Interstitial Fe next to interstitial H in diamond cubic Si (space group Fd-3m) (charge +2, spin 3/2, about Cs symmetry, nucleus: Si with 1 H at 1.59 Å, 3 Si at 2.34 to 2.41 Å and 1 Fe at 2.47 Å, 2.47 Å from the atom with the most spin) was studied in DD-PBE0 on HSE06 geometries (remark: rough, as it's sensitive to the k-mesh; the isotropic part lacks core polarization), where its isotropic hyperfine interaction with the ²⁹Si nucleus equals -5.74 MHz and its anisotropic part b of the silicon-29 hyperfine interaction (where A∥ = a + 2b) equals -3.77 MHz.